First-principles data

wurtzite-derived zinc silicon nitride
functional: TPSS
direction-averaged hole mass m_h (harmonic mean): 1.161 m_e

HfSiO4 (space group P63mc)
functional: PBE0+D3(BJ)-ATM
computed E_gap: 7.06 eV
lab value: HfSiO4 (amorphous): band gap 6.0 eV